{"compound": "Sc3Cu4Ga2", "space_group": "C2/m", "method": "DFT (r2SCAN)", "bulk modulus [GPa]": 103}
{"compound": "CaRe2O8", "space_group": "P-3m1", "measured": "CaRe2O8 (phase not stated): density = 4.94 g/cm³", "method": "r2SCAN+rVV10", "G-modulus [GPa]": 17.7, "modulus of elasticity [GPa]": 44.1, "Poisson ratio (ν)": 0.24, "crystallographic density D_x [g/cc]": 5.29, "bulk modulus of elasticity [GPa]": 20.6, "universal anisotropy": 7.9}